DFT results

InS [C2/m] by rev-vdW-DF2 -> arithmetic mean of the Voigt and Reuss shear moduli 15.03 GPa, Hill-averaged Young's modulus 38.51 GPa, ν_VRH 0.281
monoclinic Cu2Ni4Pd [#8] by EAM (force field) -> arithmetic mean of the Voigt and Reuss shear moduli 61.18 GPa, Hill-averaged Young's modulus 160.6 GPa, largest normal-mode wavenumber at the simulation cell's Brillouin-zone center 269.2 cm⁻¹, enthalpy of mixing ΔH_mix from the C2/m end members Cu2Pd5 and Cu2Ni5 27.66 meV atom⁻¹, ν_VRH 0.312, polycrystalline longitudinal sound velocity 4.875 km s⁻¹